Computed values

formula	space group	case	theory	result
Ni$_4$CdGa$_3$Pb	No. 129	-	PBEsol	net magnetization 0.00 μB/atom
NiVTcO$_7$	No. 148	-	r²SCAN+U+rVV10	frequency of the most intense infrared-active mode 694 cm^-1; band strength A of the most intense infrared absorption 2981 km/mol per formula unit; total integrated infrared absorption intensity per unit volume 66.37 km/mol per Å³; IR intensity ratio I$_{max}$/ΣI 37 %; ω$_{max}$(Γ) without LO-TO splitting 1007 cm^-1
BaZnSi	No. 194	-	r2SCAN	mean formation energy of a set of vacancies 1.71 eV
CsZr$_3$InSb$_4$	No. 191	-	r²SCAN+rVV10	net magnetization 0.00 μB/atom
Hf$_2$N	No. 166	-	r2SCAN	atomic volume 15.5 Å³ per atom
AcPdTl	No. 62	-	r2SCAN	bulk modulus 69 GPa
LaGaTe$_2$	No. 11	-	HSE06	theoretical band gap E$_g$ 1.52 eV
AgTa$_2$O$_6$	No. 60	-	r2SCAN	net magnetization 0.00 μB/atom
CuMgScS$_3$	No. 160	-	r2SCAN	theoretical band gap E$_g$ 1.37 eV
ScHf2ZrN5	Cmcm	(130) surface	r2SCAN	valence band maximum below the vacuum level 3.74 eV
Sr$_2$Mn$_2$O$_5$	No. 55	-	r²SCAN+U	bulk modulus 122 GPa
LaNiC$_2$(211)	No. 38	non-spin-polarized	PBEsol	surface energy 1.50 J/m²